{"formula": "CoPb", "sg": "Pm-3m", "xc": "DFT-r2SCAN", "calculated band gap [eV]": 0.00}
{"formula": "WCrS2Se2", "sg": "P3m1", "case": "-3% biaxial strain in the (0001) plane", "xc": "GW (G0W0@PBE)", "calculated band gap [eV]": 1.07}
{"formula": "Pb₃Sn₂S₂Se₃", "sg": "No. 166", "case": "(101̄0) in-plane biaxial strain of +3%, no out-of-plane cell relaxation", "xc": "PET-MAD-S 1.6 (machine-learned potential)", "energy relative to the unstrained cell [meV/atom]": 16.88, "mean in-plane stress, positive in tension [GPa]": 2.996}
{"formula": "SnSi6Ge7", "sg": "R3", "case": "+1.6% biaxial strain in the (0001) plane, other dimensions held", "xc": "GFN1-xTB (tight binding)", "mean electron effective mass [electron masses]": 0.34}